crystal	symmetry	case	functional	remark	result
the gas-phase dissociative ionization e⁻ + SeO2Cl → SeOCl⁺ + O + 2 e⁻	-	-	ωB97M-V//ωB97X-D3(BJ)	not checked against measurements	minimum energy thermochemically required for the reaction at 0 K 11.85 eV
bare W(110)	-	reaction [C5H4N]* + Hf(NMe2)4 → NMe2* + [C5H4N]Hf(NMe2)3* (Hf(NMe2)4 = tetrakis(dimethylamido)hafnium) at a full inhibitor layer of pyridine (bound by pyridine → C5H4N* + ½ H2; 4.7 per nm²), less one molecule per cell,, 1.48 nm² cell	rev-vdW-DF2//r2SCAN+rVV10	not checked against measurements; from a constrained structure, not a true saddle; the true top may be higher	transition-state energy relative to the separated reactants 0.69 eV; activation barrier relative to the adsorbed state 1.61 eV
hydrogen interstitial (H_i) in amorphous In-Ga oxide with In:Ga = 3:1	-	180-atom sample no. 1	HSE06 (relaxed in HSE06) + transition-state theory with r2SCAN prefactors	a learned potential made the glass; the activation energy is too high, to judge by measurements	log₁₀(D / cm² s⁻¹) in charge state +1 at 100 °C -17.9; log₁₀(D / cm² s⁻¹) in charge state +1 at 200 °C -14.4; log₁₀(D / cm² s⁻¹) in charge state +1 at 300 °C -12.1; log₁₀(D / cm² s⁻¹) in charge state +1 at 400 °C -10.5
Al/Rh-terminated RhAl(110) with adsorbed AlCl₂I	-	-	detailed balance with unit sticking on rev-vdW-DF2	this method missed its lab check on binding energies; a pose with a barely broken bond is lower; some starts fell apart, so it may be short-lived	log10 k_des(200 °C) in s⁻¹ -8.0; log10 k_des(300 °C) in s⁻¹ -3.7; log10 k_des(400 °C) in s⁻¹ -0.8
beta-Ga2O3	C2/m	Zr on Ga's site, octahedral Ga site, charge +1, no free-carrier scattering, 1e20 defects/cm³, averaged over directions	r2SCAN + T-matrix and Boltzmann transport	this method missed its lab check on dopants that give free carriers	phonon thermal conductivity at 300 K with the defect's mass mismatch but unchanged force constants 18.5 W/mK
amorphous Ga-Zn oxide (Ga:Zn = 1:5)	-	Zn atom (bonded to 3 O and 1 H; to 4 O without the defect; 1.78 Å from the defect) at an O vacancy holding one H (charge -1; as H on metal; the missing O was bonded to 1 Ga and 3 Zn; nearest metals Zn at 1.4 Å, Zn at 1.9 Å, Zn at 2.0 Å, Ga at 2.3 Å and Zn at 3.3 Å)	LAK on r2SCAN geometries	such values missed their lab check; a learned potential made the glass; it may ionize in a larger cell; metals trap two of the electrons, and in HSE06 such forms are almost never as stable as charge +1	⁶⁷Zn C_Q 18.9 MHz
Si₃Ge:Sb (P-4m2, 4.17% of Si sites, [Sb] = 1.5×10²¹ cm⁻³)	-	ordered alloy, periodic array of neutral dopants, site beside 2 Si and 2 Ge, at the undoped r2SCAN lattice, site symmetry mm2, no spin-orbit coupling	TASK on r2SCAN geometries	not checked against measurements; another form is close in energy, and other methods may prefer it	energy of the conduction valley at 0.33 of the way from Γ to Z relative to the band edge (undoped host) 0.254 eV; change on doping in the energy of the conduction valley at 0.33 of the way from Γ to Z relative to the band edge -0.010 eV
entrance-channel complex of the gas-phase MoO₂I₂ + N₂H₄ → MoO₂(NH₂NH)I + HI protolysis	-	singlet	PBE0-D3(BJ)//ωB97X-D3(BJ)	not checked against measurements	298 K enthalpy referenced to the isolated reactants -71.5 kJ/mol
YCo2Si2	I4/mmm	averaged over orientations, single crystal with fully diffuse surfaces	r2SCAN + a Boltzmann size-effect model	not checked against measurements; its bulk resistivity comes from a calculation that missed its lab check	resistivity of a 5 nm wide square wire at 295 K 45.4 μΩ cm; resistivity of a 10 nm wide square wire at 295 K 29.5 μΩ cm; resistivity of a 20 nm wide square wire at 295 K 21.3 μΩ cm; resistivity of a 50 nm wide square wire at 295 K 16.4 μΩ cm
gas-phase reaction InH → In + H	-	-	PBE0-D3(BJ)	not checked against measurements; spin-orbit coupling is treated only roughly	ΔH_diss(298 K) of the bond 231.4 kJ/mol; molar reaction entropy Δ_rS_m at 298 K and 1 bar 81 J/(mol K)
gaseous WSCl2⁻	-	doublet, anion of: dichlorosulfidotungsten	ωB97X-D3(BJ)	a ground state's spin is unsure	W-S internuclear distance 2.119 Å; center-to-ligand W-Cl separation 2.302 Å; Cl–W–Cl valence angle 117 degrees; angle Cl-W-S 121 degrees
gaseous BaCl2	-	name: barium dichloride	ωB97M-V without VV10//ωB97X-D3(BJ)	-	permanent dipole moment (PDM) 6.86 D
free pair of neutral potassium atoms	-	lowest electronic state found, head-on collision, by centre-of-mass energy	scalar-relativistic ωB97M-V	not checked against measurements	classical turning point at 1 eV 2.399 Å; classical turning point at 3 eV 2.073 Å; classical turning point at 10 eV 1.708 Å; classical turning point at 30 eV 1.368 Å; classical turning point at 100 eV 0.992 Å; classical turning point at 300 eV 0.729 Å
clean Si(001)-(2×1) modelled with a four-dimer supercell	-	reaction SiH2Cl2(g) → SiHCl2* + H* (dissociative adsorption) at the two atoms of one dimer (bare Si and bare Si), 1.18 nm² cell	RPBE//r2SCAN+rVV10	not checked against measurements	adsorption energy prior to reaction, negative for binding 0.09 eV; energy of the product relative to the separated reactants -1.61 eV
Ge-Sn bond breaking by H2O in the water-solvated Ge(OH)₃-SnH₃ cluster model of GeSn	-	3 further explicit waters, in pure water, associative path	LC-ωPBE-D3(BJ)/SMD//B3LYP-D4	this method missed its lab check; in ωB97M-V/SMD it lies below a neighboring minimum, so is no barrier from that side	ΔG_TS1 vs. isolated reactants (Ge–O bond making plus 2 H transfers, T = 25 °C) 89.8 kJ/mol
amorphous SiO2 between Pt(111) electrodes	-	O atom (bonded to 1 Si at 1.62 Å and 2 Pt at 2.15 to 2.23 Å; 1.7 Å into the amorphous SiO2 from the electrode's outer plane) in a stack	LAK ΔSCF on r2SCAN geometries	atoms' shifts narrowly missed their lab check; one small model of the interface; the stack has a lower, rebuilt form; the shift's zero is unsure by a few tenths of an eV	O 1s BE shift (reference: mean peak position in amorphous SiO₂, 3–5.5 Å from the metal) -2.39 eV
gas-phase dissociative electron attachment e⁻ + InMe(NCO) → In(NCO)⁻ + CH3	-	-	CCSD(T)//ωB97X-D3(BJ)	not checked against measurements	minimum energy thermochemically required for the reaction at 0 K -0.06 eV
α-quartz SiO2(0001) with 9.7 geminal silanols per nm²	-	etch step (*O)2Si(OH)2 + HBr(g) → (*O)2SiBr(OH) + H2O(g) (HBr replacing OH), 1.44 nm² cell	ωB97M-V//r2SCAN+rVV10 with a CCSD(T) cluster correction	not checked against measurements	pre-reaction adsorption energy, negative for a bound state -0.25 eV; ΔE_r from isolated reactants to desorbed products 0.59 eV; reaction energy from the separated reactants to the adsorbed products, before desorption 0.36 eV; desorption energy (E_des) of the gas-phase product 0.22 eV
hydroxylated monoclinic HfO₂(1̄11) surface (2.3 terminal OH/nm², 2.3 bridging OH/nm²)	-	C atom (in C5H7O2; bonded to O and 2 C; one of 2 alike) of reacted acetylacetone (enol) (split into C5H7O2 (on Hf) and H (on O)), coverage 0.76 per nm²	HSE06 ΔSCF on r2SCAN+rVV10 geometries	its lab check passed, but had no case like this; other products may be lower; less sure, as electrons probably drifted into a level that the hole pulls down	C 1s core ionization energy (relative to the vacuum level of the surface with no adsorbate, calibrated using one experimental peak) 292.46 eV
the aqueous cleavage of the In-As bond of In(OH)2(H2O)-AsH2 (a cluster model of InAs) by OH⁻	-	3 further explicit waters, etchant at 1 mol/L, hydrolysis	ωB97M-V/SMD//B3LYP-D4	this method missed its lab check; the change with temperature is unreliable; the metal has fewer neighbors than in many solids, so may react far more easily than its film; the metal may hold too few waters; ωB97M-V's barriers on metals are below measured ones	free energy of activation ΔG_act (80 °C, max. rise from reactants or any prior minimum) 110.9 kJ/mol; log10 of the Eyring rate constant per bond (s⁻¹) at 80 °C and 1 M etchant -3.5
gas-phase dissociation Hf(OMe)3 → Hf(OMe)2 + OCH3	-	-	CCSD(T)//ωB97X-D3(BJ)	not checked against measurements	bond strength (BDE, 0 K) 4.81 eV
thermal ALD of Rh on Rh(111) using Rh(C₂H₄)₂(acac) and CH₃CH(CH₃)OH	-	doses: 10 Pa for 2 s then 100 Pa for 10 s, with 5 s purges, acac: acetylacetonate	a mean-field microkinetic model on RPBE//rev-vdW-DF2 (worse than guessing on published processes)	this model missed its lab check; the model has no sink for the precursor's carbon, so any that stays limits growth; saturation is unsure, as dense layers rebuild the surface; no growth of Rh; that may be false, as this functional puts deposition too far uphill	net number of Rh atoms deposited per unit area per cycle at 100 °C 0.00 atoms/nm²; net number of Rh atoms deposited per unit area per cycle at 200 °C 0.00 atoms/nm²; net number of Rh atoms deposited per unit area per cycle at 300 °C 0.00 atoms/nm²; net number of Rh atoms deposited per unit area per cycle at 400 °C 0.00 atoms/nm²
AlN	P63mc	cleavage through a sheet of Be on Al sites in the (10-10) plane, wurtzite structure, 1.62 Be per nm² or 1 per 4 primitive cells of the plane, neutral cell, cut between atomic planes 1.79 Å apart, with Al and N outermost on both sides	r2SCAN+rVV10 on r2SCAN geometries	not checked against measurements; may depend on the slab's thickness	change in relaxed ideal work of fracture per Be atom (energy at the new surface minus that in the bulk, negative if embrittling) -2.05 eV; relative change in relaxed cleavage energy compared with the pristine crystal -10.2 %; ideal work of separation to form two relaxed surfaces 4.71 J/m2
the gas-phase dissociative electron attachment e⁻ + NHF → NF⁻ + H	-	-	CCSD(T)//ωB97X-D3(BJ)	not checked against measurements	minimum energy thermochemically required for the reaction at 0 K 2.95 eV